DFT results

We ran r2SCAN+rVV10 on 4L MoSe2 (AbA/BcB/CaC/AbA) (sites lettered from the bottom, anions in capitals, doped by two symmetric gates, carriers at 300 K, atoms held fixed) (remark: not checked against measurements) and found that its fraction of the added charge held by layer 3 from the bottom with the stack doped to 1×10¹³ holes per cm² is 0.45, its fraction of the added charge held by layer 4 from the bottom with the stack doped to 1×10¹³ holes per cm² is 0.20, its fraction of the added charge held by layer 1 from the bottom with the stack doped to 0.3×10¹³ holes per cm² is 0.04, its fraction of the added charge held by layer 2 from the bottom with the stack doped to 0.3×10¹³ holes per cm² is 0.27, its fraction of the added charge held by layer 3 from the bottom with the stack doped to 0.3×10¹³ holes per cm² is 0.49 and its fraction of the added charge held by layer 4 from the bottom with the stack doped to 0.3×10¹³ holes per cm² is 0.20.
When a 4-layer stack of InSe in AbbA BccB CaaC AbbA stacking (sites lettered from the bottom, anions in capitals, doped by two symmetric gates, carriers at 300 K, atoms held fixed) is calculated with rev-vdW-DF2 (remark: not checked against measurements), the fraction of the added charge held by layer 3 from the bottom with the stack doped to 1×10¹³ holes per cm² is 0.33, the fraction of the added charge held by layer 4 from the bottom with the stack doped to 1×10¹³ holes per cm² is 0.17, the fraction of the added charge held by layer 1 from the bottom with the stack doped to 0.3×10¹³ holes per cm² is 0.16, the fraction of the added charge held by layer 2 from the bottom with the stack doped to 0.3×10¹³ holes per cm² is 0.34, the fraction of the added charge held by layer 3 from the bottom with the stack doped to 0.3×10¹³ holes per cm² is 0.34 and the fraction of the added charge held by layer 4 from the bottom with the stack doped to 0.3×10¹³ holes per cm² is 0.16.